{"compound": "SrCd2PtPb", "space_group": "I4mm", "method": "MACE-MPA-0 (machine-learned potential)", "E_f [eV atom⁻¹]": -0.42}
{"compound": "Na4LiI5", "space_group": "Immm", "method": "PET-OMat-S (machine-learned potential)", "E_f [eV atom⁻¹]": -1.35}
{"compound": "Cd4Sb3AsBr4", "space_group": "Cm", "method": "rVV10", "E_f [eV atom⁻¹]": -0.54}
{"compound": "Au3SbSe4", "space_group": "P-43m", "method": "PET-MAD-S 1.6 (machine-learned potential)", "E_f [eV atom⁻¹]": 0.17}
{"compound": "HfTaSi", "space_group": "P4/nmm", "method": "SCAN", "E_f [eV atom⁻¹]": -0.65}
{"compound": "CaSnO2S", "space_group": "P4mm", "method": "MACE-MPA-0 (machine-learned potential)", "E_f [eV atom⁻¹]": -1.96}
{"compound": "Mo6AlSi", "space_group": "Pm-3", "method": "PBEsol", "E_f [eV atom⁻¹]": -0.31}
{"compound": "ZrVNiSi3", "space_group": "Amm2", "method": "WC", "remark": "doubtful: it includes the strain energy of another functional's geometry", "E_f [eV atom⁻¹]": -0.53}
{"compound": "Y4ZnAl3", "space_group": "P4/mmm", "method": "r²SCAN", "E_f [eV atom⁻¹]": -0.46}
{"compound": "HfZrRu2P2", "space_group": "P-4m2", "method": "r²SCAN", "E_f [eV atom⁻¹]": -0.68}
{"compound": "Rb2In4IClBr4", "space_group": "Cmmm", "method": "PBEsol", "E_f [eV atom⁻¹]": -1.04}
{"compound": "AgCu2Al", "space_group": "P4/mmm", "method": "PBEsol", "E_f [eV atom⁻¹]": -0.10}